DFT results

Within r2SCAN+rVV10, Rh2Co3PtAl2 (Pmmm) (remark: doubtful: it includes the strain energy of another functional's geometry) is found to have an E_f of -0.40 eV/atom. Ti2CoNiSi2 (titanium cobalt nickel silicide) (R3m, No. 160) was studied in DFT (r2SCAN), where its E_f equals -0.37 eV/atom. ZrAgIn (P-62m) was studied in DFT (LDA), where its E_f equals -0.25 eV/atom. BaMgYTaO6 (F-43m, No. 216) was studied in MACE-MPA-0 (machine-learned potential), where its E_f equals -3.04 eV/atom. Within rVV10, SnSbAs2 (R3m, No. 160) is found to have an E_f of 0.05 eV/atom. IrNi3Ag6Al2 intermetallic (P3m1, No. 156) was studied in hybrid DFT (HSE06) (remark: doubtful: it includes the strain energy of another functional's geometry), where its E_f equals 0.17 eV/atom. SrPtO3 (strontium platinum oxide) (P6322, No. 182) was studied in DFT (LDA) (remark: doubtful: it includes the strain energy of another functional's geometry), where its E_f equals -1.88 eV/atom. TaWMoS6 (Cm) was studied in rev-vdW-DF2, where its E_f equals -1.07 eV/atom. TaHf7N4 (tantalum hafnium nitride) (P3m1, No. 156) was studied in r2SCAN+SOC, where its E_f equals -1.32 eV/atom. Within MS-PBEl, ZrNb3Fe intermetallic (R3m, No. 160) (remark: doubtful: it includes the strain energy of another functional's geometry) is found to have an E_f of 0.12 eV/atom. Within MS0, Pd2CuSn intermetallic (Pmma, No. 51) (remark: doubtful: it includes the strain energy of another functional's geometry) is found to have an E_f of -0.39 eV/atom. Within DFT (r2SCAN), Al8N4AsP3 (Cm) is found to have an E_f of -0.88 eV/atom. HfPdNi2Si4 (hafnium palladium nickel silicide) (Pm, No. 6) was studied in hybrid DFT (HSE06) (remark: doubtful: it includes the strain energy of another functional's geometry), where its E_f equals -0.49 eV/atom. TiNbCo6 (Fm-3m) was studied in DFT (LDA), where its E_f equals -0.32 eV/atom. Within hybrid DFT (HSE06), CoRuHf3Si4 (cobalt ruthenium hafnium silicide) (Cm, No. 8) is found to have an E_f of -0.76 eV/atom. NbMn8Ni3 intermetallic (P3m1, No. 156) was studied in DFT (r2SCAN) (remark: doubtful), where its E_f equals 0.22 eV/atom. Within TM, Hf2Ir2Zn intermetallic (P4/mbm, No. 127) (remark: doubtful: it includes the strain energy of another functional's geometry) is found to have an E_f of -0.57 eV/atom. Within r2SCAN+D3(BJ), ErSeBr (Pmmn, No. 59) (remark: not the ground state) is found to have an E_f of -2.35 eV/atom. In4AlP4As (R3m, No. 160) was studied in r2SCAN+rVV10 (remark: doubtful: it includes the strain energy of another functional's geometry), where its E_f equals -0.40 eV/atom. Within DFT (LDA), Ga4GeSb2Se (I-42m) is found to have an E_f of -0.18 eV/atom. Within DFT-PBEsol, Ti6FeGa2 (P-62m) is found to have an E_f of -0.38 eV/atom. Within PET-OMat-S (machine-learned potential), RhCo6Pt intermetallic (P-6m2, No. 187) is found to have an E_f of -0.03 eV/atom. Within DFT-PBEsol, Ca3Mn2N4 (calcium manganese nitride) (C2/m, No. 12) (spins ferromagnetic) is found to have an E_f of -0.89 eV/atom. Within revTPSS, GaAl5As4Sb2 (P3m1, No. 156) is found to have an E_f of -0.27 eV/atom.